Calculated properties

Q: What does PBEsol give for a neutral missing Ge atom (v(Ge)) in YCoGe (P4/nmm) (24-atom cell)?
A: The density of states N(E) averaged over approximately EF ± 0.4 eV is 0.843 states/eV per atom.

Q: What does PET-OMat-S (machine-learned potential) give for a substitutional Ag impurity at the Mn site (Ag(Mn)) (12-fold site) in ε-Mn4N (1 in 32)?
A: The energy of substitution is 0.5 eV.

Q: What does revTPSS give for TaNbVN3 (P3m1)?
A: The density of states N(E) averaged over approximately EF ± 0.4 eV is 0.165 states/eV per atom.

Q: What does MACE-MPA-0+D3(BJ) (machine-learned potential) give for a substitutional Ge impurity at the Hg site (Ge(Hg)) in cubic HgTe (F-43m) (1 in 16)?
A: The energy of substitution is 1.0 eV.

Task: estimate the r2SCAN result for RbTlI2 (R3m).
Answer: hole effective mass mh* harmonically averaged over directions 1.746 mₑ

Task: estimate the r2SCAN+rVV10 result for a two-dimensional crystal of ordered Hf0.5Zr0.5Se1.5Te0.5 (C2/m) (3 layers).
Answer: calculated E_gap 0.2 eV

Task: estimate the r2SCAN result for the MnAu4Ag(110) surface (P4/mmm) (9.5 Å film) (remark: not the ground state).
Answer: density of states N(E) averaged over approximately EF ± 0.2 eV 0.396 states/eV per atom, electron spin polarization in an energy window around EF -12.91 % and highest spin moment of any atom 4.473 μB

Q: What does r2SCAN give for the (110) surface of Sc2HfIr3 (P4/mmm) (8.8 Å film)?
A: The average nearest-neighbor distance ⟨dNN⟩ is 2.718 angstrom, the film thickness (nucleus to nucleus) is 6.957 angstrom and the shortest interatomic contact is 2.628 angstrom.

Q: What does PBEsol give for a neutral missing Sb atom (v(Sb)) (site 2 of 2) in Al6PAs3Sb2 (Pm) (24-atom cell, from the pure elements)?
A: The energy of formation is 3.0 eV.

Task: estimate the PBEsol result for CsLaTe2 (P6_3/mmc).
Answer: elastic stiffness coefficient c13 18.22 GPa, elastic stiffness coefficient c33 44.91 GPa, elastic stiffness coefficient c44 16.97 GPa and Poisson's ratio (Voigt–Reuss–Hill average) 0.273

Q: What does MACE-MPA-0 (machine-learned potential) give for Ir2In3 (P-3m1)?
A: The incompressibility is 119 GPa.

Q: What does PBEsol give for a (10-10)-oriented film of Sc3Pt2Ga3 (about 12 Å thick (on the ordered crystal's own axes), with Ir for the outermost Pt)?
A: The calculated E_gap is 0.0 eV.

Task: estimate the HSE06 result for Fr2MnCl4 (I4/mmm).
Answer: unit-cell edge length a 5.226 angstrom and cell parameter along the c axis 17.33 angstrom

Q: What does HSE06 give for Sr2Ir4SnSb3 (C222)?
A: The density of states N(E) averaged over approximately EF ± 0.4 eV is 0.391 states/eV per atom.

Q: What does HSE06 give for the (010) surface of InNbO4 (P2/c) (17.4 Å film)?
A: The electron affinity is 3.1 eV.

Task: estimate the r2SCAN+SOC result for the (110) surface of La3RhSe2 (I4/mmm) (12.1 Å film).
Answer: E_vac − EF 2.6 eV